| formula | symmetry | system | method | remark | result |
|---|---|---|---|---|---|
| Ga2InSb3 | Cc, No. 9 | Si_Ga, site 4a at 0.0 0.42 -0.0 | HSE06 | - | trap level Et − Ev (+1/0) 0.64 eV; trap depth Ec − Et (+1/0) 0.00 eV |
| Be3SrO4 | P-62c, No. 190 | Li_Be, site 4f at 1/3 2/3 0.57 | HSE06 | further charges may be stable | trap level Et − Ev (+1/0) 0.75 eV; trap depth Ec − Et (+1/0) 4.97 eV; trap level Et − Ev (0/−1) 0.90 eV; trap depth Ec − Et (0/−1) 4.83 eV |